DFT results

RhFe3 (Pmmn)
functional: DFT-LDA
remark: doubtful: it includes the strain energy of another functional's geometry
formation enthalpy: -0.1 eV atom⁻¹

Ta2TiMoSi4 (Pmm2), +0.5% uniaxial strain along [010]
functional: GGA-PBEsol
mean atomic volume: 15 A^3/atom

Sr2Fe3O5 (Cmmm), spins alternating (001) planes
functional: GGA-PBEsol
magnetic moment per atom: 0.0 μB/atom

hexagonal MnWC₂ (#194), keeping the MnWN₂ lattice
functional: GGA-PBEsol
remark: doubtful
magnetic moment per atom: 0.1 μB/atom

rhombohedral CsIrF₆ (#166), uniaxial [0001] strain of +0.75%
functional: r²SCAN
average transverse strain: -0.072 %

tetragonal Np₂Pt₂Sn (#127)
functional: MACE-MPA-0 (machine-learned potential)
mean atomic volume: 22 A^3/atom

MnNiSi4 (P4/mmm)
functional: RPA@PBEsol
remark: doubtful: it includes the strain energy of another functional's geometry
formation enthalpy: -0.2 eV atom⁻¹

cubic Ca₃WO₆ (#225)
functional: GGA-PBEsol
remark: doubtful
conduction-band effective mass: 0.83 m_0

hexagonal BaSrO₂ (#187), +2% [11-20] uniaxial strain, lateral dimensions fixed
functional: PET-MAD-S 1.6 (machine-learned potential)
ΔE vs. the undeformed cell: 2.762 meV per atom
uniaxial stress σ (positive in tension): 2.356 GPa

tetragonal Mn₄Fe₂GeSi (#115), (001) biaxial strain, ε = -3.6%
functional: TM
remark: doubtful
electronic DOS in a window of about ±0.2 eV centered on the Fermi energy: 0.392 states/eV per atom
DOS spin polarization near EF: 71.70 %
maximum local spin moment: 2.335 μB

orthorhombic CuCoSnSe₄ (#74)
functional: HSE
theoretical energy gap: 0.6 eV

tetragonal MnFeCoNi (#119)
functional: GGA-PBEsol
lattice constant a: 3.461 angstrom
cell length c: 6.913 angstrom
mass per unit volume: 9.162 g/cm³
mean nearest-neighbour distance: 2.446 angstrom
min. Mn–1NN distance: 2.446 angstrom
distance from manganese to the furthest atom in its first coordination sphere: 2.447 angstrom

BaCuPO4 (I-4)
functional: HSE
remark: doubtful: it relaxed to a cell whose proportions differ from the given one's by over 8%
theoretical smallest valence-to-conduction band gap at the same k-point: 3.256 eV

tetragonal CaMgSb (#139), uniaxial [001] strain of -3%
functional: BEEF-vdW
theoretical energy gap: 0.0 eV

tetragonal Ca₂NiN₂ (#139), [001], [110] shear strain component = +2.4%
functional: HSE
theoretical energy gap: 2.5 eV

Mg2WN3 (C2/c)
functional: SevenNet-l3i5 (machine-learned potential)
mean atomic volume: 12 A^3/atom